At the transition-state theory on r2SCAN+rVV10 level, the reaction SiH3CH3(g) → SiH2CH3* + H* (dissociative adsorption) at the two atoms of one dimer (bare Si and bare Si) on clean silicon (001) 2×1 surface under an equibiaxial in-plane strain of −1.5% (2.29 nm² cell) (remark: this method missed its lab check on barriers) shows a log10 of the rate coefficient in s⁻¹ for crossing the barrier out of the adsorbed state at 800 °C of 10.7 and a log10 of the rate coefficient in s⁻¹ for crossing the barrier out of the adsorbed state at 1000 °C of 10.9. According to transition-state theory on HSE06-D3(BJ)//r2SCAN+rVV10 with a CCSD(T) cluster correction, the etch step (*O)3SiH + HF(g) + H2O(g) → (*O)3SiF + H2(g) + H2O(g) (HF replacing H, with H2O as the proton's relay) on α-cristobalite SiO2(101) with 4.9 Si-H per nm² (1.63 nm² cell) (remark: r2SCAN+rVV10 missed its lab check on barriers) has a common logarithm of the rate coefficient in s⁻¹ for crossing the barrier from the adsorbed state at 25 °C of -13.0, a common logarithm of the rate coefficient in s⁻¹ for crossing the barrier from the adsorbed state at 250 °C of -2.8 and a common logarithm of the rate coefficient in s⁻¹ for crossing the barrier from the adsorbed state at 600 °C of 2.6. At the transition-state theory on r2SCAN+rVV10 level, the reaction SiH4(g) → SiH3* + H* (dissociative adsorption; SiH3 goes to the Ge atom and H to the Si atom) at two bonded surface atoms (bare Si and bare Ge) on H-covered Si(110) surface, apart from the reacting sites (1.25 nm² cell) (remark: this method missed its lab check on barriers) shows a log10 of the rate coefficient in s⁻¹ for crossing the barrier out of the adsorbed state at 800 °C of 10.0.